First-principles data

Tl2Si4O9 (space group P63/m), (0001) surface
functional: r²SCAN
surface energy: 1.0 J/m2

Ni5Ta4O15 (space group #147)
functional: HSE
net magnetic moment μ: 0.0 μB per atom

CsSc3O5 (space group #63)
functional: r²SCAN
rigidity modulus: 34 GPa
Young's modulus: 90 GPa

CaCu5V2O12 (space group #3), (101) face
functional: r²SCAN
remark: perhaps lowered by a distortion
surface energy: 0.7 J/m2

LaGa6 (space group #139)
functional: r²SCAN
net magnetic moment μ: 0.0 μB per atom

Cu2RhGeSe4 (space group #121), (114) face
functional: r²SCAN
surface energy: 0.3 J/m2

ordered HgSe0.5S0.5 (space group #115), neutral missing selenium atom, Se-rich
functional: r2SCAN+rVV10
formation energy E_f: 1.4 eV

Rb2MgSnO4 (space group #82)
functional: HSE
computed min. direct gap: 4.36 eV
computed Eg (with SOC): 4.35 eV

Be2Si2C3 (space group #137), (001) face
functional: r²SCAN
E_vac − E_VBM: 3.3 eV

YPaO4 (space group #141)
functional: r2SCAN, of the electrons alone, at long wavelengths
double refraction: 0.049
index of refraction: 2.238

Nb2Ni3Si (space group #166)
functional: r²SCAN
bulk elastic modulus: 224 GPa

Fe2VGa (space group #225)
functional: r²SCAN
largest site-resolved magnetic moment: 2.19 μ_B
volume magnetization μ0M: 0.00 T
absolute DOS spin polarization at EF: 0.00 %

L12 Pt3Ge (space group #221), (221) face
functional: r²SCAN
remark: perhaps lowered by a distortion
surface energy: 1.2 J/m2

Y3Ni8 (space group #229)
functional: r²SCAN
enthalpy of formation: -0.3 eV atom⁻¹

ordered Rb0.5K0.5LiO (space group #129)
functional: r2SCAN+rVV10
rigidity modulus: 26 GPa
Young's modulus: 64 GPa

SrAcAlTiO6 (space group #216), gold interstitial
functional: the study of a defect (r2SCAN, against HSE06's band edges)
E_form (mid-gap Fermi level, growth conditions favoring the defect): 8.28 eV
E_f(Au_i) at EF = E_VBM + Eg/2 with μ_Au at its elemental value: 8.28 eV